First-principles data

Q: What does r²SCAN give for a (101) slab of Y₅RuIr₄ [#123] (thickness t = 13.3 Å) (remark: doubtful)?
A: The density of states within about 0.2 eV of the Fermi level is 0.519 states/eV per atom.

Task: estimate the r2SCAN+SOC result for a (100) slab of TiTa₂W₂Mo₄ [#12] (thickness t = 19.2 Å).
Answer: density of states within about 0.2 eV of the Fermi level 0.646 states/eV per atom

Q: What does r2SCAN+SOC give for a (101̄0) slab of Y₃Au₅ [#189] (thickness t = 6.3 Å)?
A: The density of states within about 0.2 eV of the Fermi level is 0.646 states/eV per atom.

Q: What does GGA-PBEsol give for the (100) surface of Zr2PdGe2 [P4/mbm] (9.9 Å film)?
A: The density of states within about 0.2 eV of the Fermi level is 0.718 states/eV per atom.